Relaxed structures from a DFT study of interstitial Al at the C core of the Lomer edge dislocation in SiC (F-43m)

They can include metastable forms and reference structures, such as a clean host or a free molecule. Learned potentials proposed many of the starting structures, and made any amorphous part.

The defect in the dipole's cell (AlC280Si280, charge +2, net moment 1 μB), relaxed in r2SCAN:
561
Lattice="15.3561 -15.482 -1.5404 15.3562 15.482 1.5401 0 0 12.3218" pbc="T T T"
Si 15.35 -13.8 0.005
C 16.988 -12.719 0.001
C 13.952 -12.629 0.006
Si 18.819 -9.45 -0.002
Si 15.746 -9.396 0.001
Si 12.737 -9.318 0.002
Si 9.728 -9.208 0.002
C 20.421 -8.362 -0.004
C 14.275 -8.267 0
C 17.309 -8.308 -0.001
C 8.186 -8.2 0.001
C 11.268 -8.211 0.001
Si 6.651 -5.165 0
Si 9.723 -5.165 0
Si 12.725 -5.076 0
Si 15.71 -4.997 -0.001
Si 18.775 -4.97 -0.005
Si 25.111 -5.03 -0.008
Si 21.87 -4.95 -0.012
C 8.187 -4.179 0
C 5.181 -4.061 0.001
C 11.191 -4.061 0
C 14.152 -3.909 -0.001
C 17.19 -3.866 -0.002
C 20.291 -3.805 -0.007
C 23.448 -3.738 -0.045
C 26.71 -3.728 0.022
Si 7.045 -1.041 0
Si 9.339 -1.042 0
Si 4.199 -0.675 0
Si 12.191 -0.679 -0.001
Si 1.171 -0.572 0.001
Si 15.233 -0.584 -0.001
Si 18.324 -0.515 -0.002
Si 28.825 -0.474 0.002
Si 21.505 -0.353 0
Si 25.773 -0.131 0.018
Al 25.035 -2.473 0.199
C 15.107 -14.888 1.546
Si 17.132 -11.628 1.543
Si 14.09 -11.548 1.549
C 18.762 -10.562 1.54
C 15.674 -10.484 1.543
C 12.683 -10.372 1.544
Si 8.186 -7.186 1.541
Si 11.268 -7.189 1.541
Si 14.278 -7.2 1.541
Si 17.308 -7.202 1.54
Si 20.405 -7.226 1.539
Si 23.518 -7.235 1.543
C 6.641 -6.18 1.541
C 9.731 -6.18 1.541
C 12.772 -6.122 1.541
C 15.777 -6.087 1.54
C 18.848 -6.085 1.539
C 21.964 -6.054 1.54
Si 8.191 -3.177 1.54
Si 5.265 -3.019 1.541
Si 11.119 -3.02 1.54
Si 14.02 -2.825 1.54
Si 17.044 -2.765 1.54
Si 20.123 -2.685 1.543
C 6.78 -2.048 1.54
C 9.604 -2.049 1.54
C 3.953 -1.755 1.541
C 12.435 -1.758 1.54
C 15.438 -1.671 1.539
C 18.493 -1.614 1.538
C 21.582 -1.483 1.544
C 25.765 -1.277 1.511
Si 6.245 1.436 1.54
Si 10.14 1.433 1.54
Si 3.068 1.603 1.541
Si 13.322 1.596 1.54
Si 16.409 1.661 1.54
Si 19.432 1.758 1.54
Si 22.266 2.075 1.542
C 8.188 2.41 1.539
C 4.789 2.657 1.54
C 11.593 2.656 1.54
C 14.759 2.756 1.54
C 17.812 2.824 1.539
C 20.707 3.033 1.538
C 26.404 3.058 1.546
C 23.543 3.324 1.543
Si 6.612 5.934 1.538
Si 9.751 5.937 1.539
Si 12.908 6.034 1.54
Si 15.987 6.082 1.54
Si 18.996 6.158 1.54
Si 22.001 6.272 1.541
C 8.18 7.106 1.537
C 11.298 7.13 1.539
C 14.417 7.179 1.542
C 17.456 7.214 1.541
C 20.46 7.27 1.54
Si 19.003 10.406 1.541
Si 16.012 10.487 1.542
C 14.523 11.63 1.546
C 17.573 11.576 1.542
Si 23.052 -2.683 1.596
Si 27.082 -2.587 1.636
C 28.681 -1.572 1.552
Si 27.707 1.812 1.562
Si 24.845 2.113 1.557
Si 12.929 10.53 1.553
Si 15.337 -13.805 3.088
C 16.981 -12.721 3.083
C 13.935 -12.64 3.089
Si 15.746 -9.395 3.084
Si 18.82 -9.449 3.081
Si 12.736 -9.317 3.084
Si 9.727 -9.208 3.083
C 20.423 -8.36 3.081
C 14.274 -8.266 3.082
C 17.309 -8.307 3.082
C 8.185 -8.199 3.082
C 11.268 -8.21 3.082
Si 6.652 -5.165 3.081
Si 9.723 -5.165 3.081
Si 12.726 -5.076 3.081
Si 15.713 -4.995 3.081
Si 18.785 -4.963 3.084
Si 21.908 -4.918 3.098
Si 25.116 -4.86 3.071
C 8.188 -4.178 3.081
C 5.183 -4.06 3.081
C 11.192 -4.061 3.081
C 14.153 -3.909 3.08
C 17.193 -3.865 3.079
C 20.297 -3.804 3.081
C 26.78 -3.768 3.084
C 23.47 -3.73 3.101
Si 7.044 -1.04 3.081
Si 9.339 -1.042 3.081
Si 4.196 -0.675 3.082
Si 12.191 -0.679 3.08
Si 1.163 -0.573 3.085
Si 15.234 -0.584 3.081
Si 18.324 -0.515 3.082
Si 28.803 -0.474 3.103
Si 21.497 -0.349 3.095
Si 25.638 -0.307 3.094
C 5.907 0.38 3.08
C 10.476 0.378 3.08
C 2.819 0.52 3.082
C 13.569 0.515 3.08
C 16.651 0.575 3.08
C 19.742 0.669 3.081
C 27.39 0.712 3.098
C 22.73 1.044 3.074
C 24.381 1.059 3.073
Si 8.187 3.574 3.08
Si 4.91 3.759 3.081
Si 11.467 3.759 3.08
Si 14.607 3.848 3.081
Si 17.656 3.915 3.08
Si 20.61 4.093 3.079
Si 26.485 4.109 3.089
Si 23.543 4.29 3.084
C 6.596 4.783 3.08
C 9.777 4.785 3.08
C 12.97 4.922 3.081
C 16.066 4.991 3.08
C 19.055 5.1 3.079
C 22.011 5.265 3.082
C 25.074 5.267 3.083
Si 11.308 8.26 3.086
Si 14.415 8.287 3.082
Si 17.451 8.281 3.081
Si 20.461 8.291 3.081
C 9.731 9.43 3.09
C 12.86 9.416 3.084
C 15.948 9.399 3.082
C 18.956 9.361 3.081
Si 14.732 12.731 3.09
Si 17.729 12.66 3.083
C 16.324 13.822 3.082
C 15.078 -14.901 4.623
Si 14.081 -11.555 4.625
Si 17.127 -11.629 4.622
C 18.76 -10.563 4.621
C 15.668 -10.487 4.623
C 12.678 -10.375 4.623
Si 8.186 -7.185 4.622
Si 11.268 -7.188 4.622
Si 14.28 -7.198 4.622
Si 17.313 -7.198 4.622
Si 20.415 -7.219 4.625
Si 23.535 -7.208 4.618
C 6.641 -6.179 4.622
C 9.731 -6.179 4.622
C 12.773 -6.121 4.621
C 15.78 -6.086 4.621
C 18.853 -6.083 4.621
C 21.966 -6.054 4.627
Si 8.189 -3.176 4.621
Si 5.256 -3.018 4.621
Si 11.121 -3.019 4.621
Si 14.031 -2.824 4.62
Si 17.078 -2.763 4.619
Si 20.228 -2.671 4.619
Si 26.852 -2.649 4.633
Si 23.526 -2.519 4.613
C 6.774 -2.048 4.621
C 9.604 -2.049 4.621
C 3.938 -1.757 4.621
C 12.441 -1.759 4.62
C 15.455 -1.672 4.62
C 18.544 -1.615 4.618
C 28.551 -1.599 4.622
C 21.75 -1.483 4.614
C 25.335 -1.471 4.603
Si 6.242 1.435 4.621
Si 10.139 1.434 4.621
Si 3.061 1.601 4.623
Si 13.322 1.596 4.621
Si 16.409 1.661 4.621
Si 19.428 1.759 4.622
Si 27.679 1.784 4.635
Si 22.257 2.077 4.618
Si 24.839 2.085 4.622
C 8.188 2.41 4.62
C 4.786 2.656 4.621
C 11.593 2.657 4.621
C 14.758 2.757 4.621
C 17.81 2.827 4.621
C 20.702 3.037 4.618
C 26.392 3.049 4.625
C 23.545 3.313 4.619
Si 6.614 5.938 4.621
Si 9.751 5.941 4.621
Si 12.907 6.037 4.622
Si 15.986 6.083 4.621
Si 18.996 6.157 4.62
Si 22.001 6.271 4.622
C 8.182 7.109 4.622
C 11.298 7.132 4.623
C 14.417 7.18 4.621
C 17.456 7.214 4.621
C 20.46 7.27 4.622
Si 19.006 10.406 4.622
Si 12.936 10.534 4.632
Si 16.019 10.489 4.626
C 14.54 11.626 4.623
C 17.58 11.575 4.622
C 23.538 -3.683 6.149
C 9.74 9.466 6.149
Si 15.325 -13.812 6.16
C 16.974 -12.724 6.161
C 13.923 -12.649 6.162
Si 15.747 -9.394 6.16
Si 18.821 -9.449 6.16
Si 12.736 -9.316 6.16
Si 9.726 -9.208 6.161
C 20.424 -8.362 6.16
C 14.275 -8.266 6.161
C 17.311 -8.307 6.16
C 8.185 -8.199 6.161
C 11.267 -8.21 6.161
Si 6.65 -5.164 6.162
Si 9.723 -5.164 6.161
Si 12.729 -5.074 6.161
Si 15.721 -4.993 6.16
Si 18.804 -4.955 6.158
Si 21.949 -4.881 6.154
Si 25.122 -4.865 6.154
C 8.187 -4.178 6.161
C 5.18 -4.06 6.161
C 11.194 -4.061 6.161
C 14.158 -3.908 6.16
C 17.206 -3.864 6.159
C 20.327 -3.795 6.157
C 26.755 -3.782 6.163
Si 7.04 -1.04 6.161
Si 9.338 -1.041 6.161
Si 4.186 -0.677 6.161
Si 12.193 -0.679 6.16
Si 1.139 -0.578 6.162
Si 15.241 -0.585 6.16
Si 18.341 -0.517 6.158
Si 28.751 -0.503 6.164
Si 21.534 -0.36 6.155
Si 25.548 -0.354 6.161
C 5.901 0.378 6.16
C 10.476 0.377 6.16
C 2.806 0.516 6.161
C 13.572 0.514 6.16
C 16.658 0.573 6.16
C 19.753 0.668 6.158
C 27.338 0.678 6.164
C 22.725 1.06 6.16
C 24.362 1.063 6.163
Si 8.187 3.575 6.16
Si 4.908 3.759 6.161
Si 11.467 3.76 6.161
Si 14.606 3.849 6.161
Si 17.655 3.916 6.16
Si 20.609 4.094 6.16
Si 26.479 4.103 6.164
Si 23.543 4.282 6.161
C 6.596 4.783 6.161
C 9.778 4.787 6.16
C 12.969 4.924 6.162
C 16.065 4.992 6.161
C 19.054 5.101 6.161
C 22.013 5.261 6.161
C 25.071 5.265 6.162
Si 11.299 8.285 6.159
Si 14.414 8.288 6.164
Si 17.451 8.281 6.163
Si 20.461 8.292 6.162
C 12.87 9.412 6.164
C 15.95 9.398 6.164
C 18.956 9.361 6.162
Si 14.657 12.73 6.165
Si 17.704 12.661 6.162
C 16.281 13.817 6.161
C 15.082 -14.899 7.703
Si 17.129 -11.63 7.698
Si 14.088 -11.548 7.694
C 18.76 -10.565 7.698
C 15.672 -10.485 7.697
C 12.681 -10.372 7.699
Si 8.186 -7.186 7.702
Si 11.268 -7.188 7.701
Si 14.281 -7.198 7.7
Si 17.314 -7.198 7.698
Si 20.418 -7.216 7.694
Si 23.537 -7.209 7.695
C 6.64 -6.179 7.702
C 9.731 -6.179 7.702
C 12.773 -6.121 7.701
C 15.781 -6.085 7.7
C 18.857 -6.081 7.697
C 21.975 -6.044 7.689
Si 8.188 -3.175 7.701
Si 5.254 -3.018 7.701
Si 11.121 -3.019 7.701
Si 14.032 -2.824 7.7
Si 17.081 -2.763 7.698
Si 20.233 -2.67 7.693
Si 26.846 -2.654 7.694
Si 23.525 -2.522 7.676
C 6.773 -2.048 7.701
C 9.603 -2.049 7.701
C 3.934 -1.758 7.702
C 12.442 -1.759 7.701
C 15.457 -1.672 7.7
C 18.548 -1.615 7.698
C 28.54 -1.604 7.705
C 21.756 -1.483 7.695
C 25.322 -1.478 7.719
Si 6.239 1.434 7.7
Si 10.14 1.434 7.7
Si 3.055 1.599 7.701
Si 13.323 1.596 7.7
Si 16.41 1.66 7.699
Si 19.43 1.758 7.696
Si 27.658 1.768 7.699
Si 22.253 2.081 7.699
Si 24.835 2.085 7.701
C 8.188 2.41 7.7
C 4.783 2.655 7.7
C 11.593 2.657 7.7
C 14.759 2.756 7.701
C 17.811 2.826 7.7
C 20.7 3.04 7.701
C 26.388 3.047 7.704
C 23.543 3.314 7.704
Si 6.618 5.942 7.699
Si 9.753 5.946 7.699
Si 12.905 6.041 7.701
Si 15.986 6.083 7.702
Si 18.996 6.157 7.702
Si 22.001 6.271 7.701
C 8.187 7.116 7.698
C 11.297 7.139 7.699
C 14.418 7.179 7.703
C 17.457 7.213 7.702
C 20.461 7.269 7.702
Si 19.002 10.408 7.702
Si 12.922 10.539 7.703
Si 16.009 10.493 7.703
C 14.524 11.626 7.703
C 17.572 11.576 7.702
Si 15.344 -13.803 9.237
C 16.984 -12.721 9.24
C 13.95 -12.628 9.232
Si 18.82 -9.45 9.236
Si 15.747 -9.396 9.238
Si 12.737 -9.317 9.24
Si 9.727 -9.207 9.241
C 20.422 -8.363 9.233
C 14.275 -8.266 9.24
C 17.31 -8.308 9.238
C 8.185 -8.199 9.242
C 11.268 -8.21 9.241
Si 6.65 -5.164 9.242
Si 9.723 -5.164 9.242
Si 12.728 -5.075 9.241
Si 15.717 -4.994 9.239
Si 18.792 -4.961 9.235
Si 21.915 -4.912 9.22
Si 25.119 -4.874 9.233
C 8.187 -4.178 9.242
C 5.18 -4.06 9.242
C 11.193 -4.061 9.241
C 14.156 -3.909 9.241
C 17.2 -3.865 9.239
C 20.313 -3.801 9.234
C 26.758 -3.782 9.24
C 23.506 -3.707 9.21
Si 7.041 -1.04 9.241
Si 9.338 -1.041 9.241
Si 4.187 -0.677 9.241
Si 12.193 -0.679 9.241
Si 1.143 -0.578 9.241
Si 15.239 -0.585 9.239
Si 18.335 -0.516 9.235
Si 28.763 -0.495 9.234
Si 21.515 -0.349 9.217
Si 25.56 -0.339 9.245
C 5.902 0.378 9.241
C 10.476 0.377 9.241
C 2.808 0.517 9.242
C 13.572 0.514 9.24
C 16.657 0.573 9.24
C 19.751 0.666 9.237
C 27.345 0.682 9.25
C 22.723 1.056 9.246
Si 8.188 3.575 9.239
Si 4.909 3.759 9.239
Si 11.467 3.76 9.24
Si 14.607 3.849 9.24
Si 17.655 3.916 9.241
Si 20.609 4.094 9.242
Si 26.482 4.11 9.237
Si 23.542 4.288 9.241
C 6.597 4.782 9.237
C 9.778 4.786 9.239
C 12.97 4.924 9.24
C 16.065 4.992 9.242
C 19.054 5.1 9.243
C 22.011 5.264 9.242
C 25.072 5.267 9.241
Si 11.299 8.282 9.239
Si 14.413 8.289 9.242
Si 17.449 8.283 9.242
Si 20.46 8.292 9.241
C 12.867 9.412 9.243
C 15.947 9.399 9.243
C 18.955 9.361 9.242
C 9.739 9.46 9.239
Si 14.65 12.729 9.241
Si 17.7 12.661 9.242
C 16.275 13.815 9.243
C 24.362 1.062 9.254
Si 23.27 -2.597 10.685
Si 26.945 -2.64 10.727
C 15.116 -14.888 10.781
Si 17.133 -11.628 10.78
Si 14.091 -11.547 10.781
C 18.762 -10.563 10.779
C 15.674 -10.485 10.78
C 12.684 -10.372 10.782
Si 8.186 -7.186 10.782
Si 11.268 -7.189 10.782
Si 14.278 -7.2 10.781
Si 17.308 -7.202 10.778
Si 20.403 -7.23 10.771
Si 23.516 -7.237 10.771
C 6.64 -6.179 10.782
C 9.731 -6.18 10.782
C 12.772 -6.122 10.781
C 15.777 -6.087 10.78
C 18.848 -6.087 10.775
C 21.957 -6.062 10.765
Si 8.189 -3.176 10.782
Si 5.257 -3.019 10.782
Si 11.12 -3.019 10.781
Si 14.028 -2.825 10.781
Si 17.066 -2.765 10.779
Si 20.177 -2.686 10.772
C 6.775 -2.048 10.782
C 9.603 -2.049 10.781
C 3.939 -1.757 10.783
C 12.439 -1.759 10.781
C 15.451 -1.672 10.781
C 18.53 -1.615 10.779
C 28.578 -1.591 10.787
C 21.699 -1.487 10.769
Si 6.243 1.435 10.78
Si 10.14 1.433 10.78
Si 3.065 1.601 10.78
Si 13.323 1.596 10.78
Si 16.41 1.661 10.779
Si 19.431 1.758 10.778
Si 27.704 1.814 10.76
Si 22.262 2.076 10.785
Si 24.844 2.109 10.776
C 8.188 2.41 10.78
C 4.788 2.656 10.78
C 11.594 2.657 10.78
C 14.759 2.756 10.78
C 17.812 2.825 10.78
C 20.705 3.034 10.785
C 26.401 3.058 10.778
C 23.542 3.321 10.784
Si 6.614 5.936 10.776
Si 9.752 5.94 10.778
Si 12.907 6.036 10.78
Si 15.985 6.083 10.783
Si 18.995 6.158 10.782
Si 22.001 6.272 10.782
C 8.182 7.108 10.773
C 11.299 7.131 10.777
C 14.415 7.182 10.784
C 17.455 7.214 10.782
C 20.46 7.27 10.782
Si 19.002 10.407 10.782
Si 12.928 10.533 10.777
Si 16.011 10.492 10.781
C 14.525 11.626 10.785
C 17.572 11.576 10.783
C 25.423 -1.43 10.853
C 5.909 0.38 12.321
C 10.476 0.378 12.321
C 2.823 0.521 12.322
C 13.57 0.515 12.321
C 16.653 0.574 12.32
C 19.75 0.664 12.317
C 27.455 0.764 12.307
C 22.752 1.036 12.326
C 24.407 1.094 12.329
Si 8.187 3.573 12.32
Si 4.91 3.759 12.32
Si 11.468 3.758 12.321
Si 14.608 3.848 12.321
Si 17.657 3.915 12.321
Si 20.611 4.094 12.322
Si 26.486 4.11 12.323
Si 23.544 4.291 12.324
C 6.596 4.782 12.318
C 9.778 4.785 12.32
C 12.97 4.922 12.321
C 16.066 4.99 12.322
C 19.055 5.1 12.322
C 22.012 5.265 12.322
C 25.075 5.267 12.323
Si 11.308 8.259 12.316
Si 14.413 8.289 12.326
Si 17.449 8.282 12.322
Si 20.46 8.292 12.322
C 9.732 9.428 12.3
C 12.856 9.422 12.33
C 15.946 9.4 12.323
C 18.955 9.361 12.322
Si 14.676 12.727 12.322
Si 17.708 12.66 12.322
C 16.288 13.817 12.325
